Computed values

Formula & Symmetry & System & Functional & Remark & Result \\
\hline
BaPtGa & P4/nmm, No. 129 & - & PBEsol & - & lowest optical phonon at the zone centre (negative if imaginary) -33.12 cm⁻¹ \\
TaNbW$_4$Mo$_2$ & P$\bar{4}$m2, No. 115 & - & PBEsol & - & bulk modulus 281 GPa \\
TiNBr & R-3m & on the lattice of ZrNBr & r2SCAN+D3(BJ) & - & lowest optical phonon at the zone centre (negative if imaginary) 81.28 cm⁻¹ \\
Ca2Au2Ag2SiGe3 & C2 & - & LDA & doubtful: it includes the strain energy of another functional's geometry & energy of mixing from CaAuAgGe2 and CaAuAgSi2 in the I-4m2 structure -1.157 meV/atom \\
In$_2$PdNi & P4/mmm, No. 123 & +2.25% shear strain between [001] and [100] & r2SCAN & without LO-TO splitting & highest zone-center phonon frequency 193 cm-1 \\
CaLa$_2$ZrO$_6$ & R$\bar{3}$, No. 148 & - & HISS & - & mean electron effective mass 0.68 m_e \\
monoclinic ordered In$_{0.25}$Ga$_{0.25}$Al$_{0.5}$Sb$_{0.75}$As$_{0.25}$ & Cm & - & WC & - & density of states within about 0.4 eV of the Fermi level 0.453 states/eV per atom \\
ZrTi2CuN & P4/mmm & - & PBEsol & - & density of states within about 0.2 eV of the Fermi level 0.795 states/eV per atom; shear modulus (Hill average) 93.22 GPa; Young's modulus (Hill average) 237.3 GPa; elastic constant C11 344.1 GPa; elastic constant C12 99.61 GPa; elastic constant C13 77.98 GPa \\
Al$_5$PN$_2$Sb$_2$ & Imm2, No. 44 & - & PET-OMat-S (machine-learned potential) & without LO-TO splitting & highest zone-center phonon frequency 573 cm-1 \\
Cs$_2$PdTe$_2$ & Immm, No. 71 & - & HSE06 & - & computed smallest direct gap 2.088 eV \\
Au$_2$GaAlO$_4$ & Pmma, No. 51 & - & r2SCAN & - & volume 11.6 Å³/atom \\
RbKHgTe & I$\bar{4}$m2, No. 119 & - & PBEsol & - & mean electronic relative permittivity 6.765; long-wavelength refractive index (mean over directions) 2.601; birefringence (extraordinary less ordinary index) -0.003 \\
Ba5Ta4O15 & P-3m1 & +1% biaxial strain in the (0001) plane & r2SCAN & - & lowest optical phonon at the zone centre (negative if imaginary) 61.37 cm⁻¹; mean electronic relative permittivity 4.377; long-wavelength refractive index (mean over directions) 2.092; birefringence (extraordinary less ordinary index) -0.118 \\
AgIrZn$_2$ & I$\bar{4}$m2, No. 119 & on the lattice of MgIrZn2 & r2SCAN & - & mean distance to the nearest neighbour 2.664 Å; mean distance from the Ag site to its 12 nearest neighbours 2.735 Å \\
AuPO$_4$ & I$\bar{4}$, No. 82 & - & PBEsol & doubtful: two programs disagree under PBEsol & mean electron effective mass 3.84 m_e \\
HfVSnS$_6$ & R3, No. 146 & - & HSE06+D3(BJ) & - & formation energy -1.04 eV/atom \\